formula  case  method  remark  result
amorphous In-Zn oxide (In:Zn = 1:5)  Zn atom (bonded to 4 O; 3.79 Å from the defect) at an O vacancy (charge +2; the missing O was bonded to 1 In and 2 Zn; nearest metals In at 2.1 Å, Zn at 2.3 Å, Zn at 2.4 Å, Zn at 3.1 Å and Zn at 3.1 Å)  LAK on r²SCAN geometries  such values missed their lab check; a learned potential made the glass  nuclear quadrupole coupling constant C_Q of ⁶⁷Zn 34.1 MHz
gallium zinc oxide (amorphous, 5 Ga per 1 Zn)  Zn atom (bonded to 4 O; 3.23 Å from the defect) at interstitial H (charge -1; as H on metal; nearest metals Ga at 1.6 Å, Zn at 2.0 Å, Ga at 3.1 Å, Zn at 3.1 Å and Zn at 3.2 Å)  r2SCAN meta-GGA  such values missed their lab check; a learned potential made the glass; usually not the lowest form at this charge; includes a lasting rearrangement of the glass  nuclear quadrupole coupling constant C_Q of ⁶⁷Zn -14.3 MHz; quadrupolar asymmetry 0.88